Computed values

- 4H-SiC in P63mc, #186, Be_Si–O_i pair, lowest-energy configuration for each charge state: HSE (remark: not checked against measurements) ΔE_form at ε_vol = -1.5% (hydrostatic), q = -2, EF at VBM 167 meV, ΔE_form at ε_vol = +1.5% (hydrostatic), q = -2, EF at VBM -168 meV, formation enthalpy change of the defect in charge state -2 with -2% equibiaxial strain in the (001) plane, Fermi energy at the valence-band edge -36 meV, formation enthalpy change of the defect in charge state -2 with +2% equibiaxial strain in the (001) plane, Fermi energy at the valence-band edge -378 meV, E_form(ε = -1%) − E_form(ε = 0), uniaxial σ ∥ [100], q = -2, EF = EV, lowest-energy orientation -141 meV, E_form(ε = +1%) − E_form(ε = 0), uniaxial σ ∥ [100], q = -2, EF = EV, lowest-energy orientation -125 meV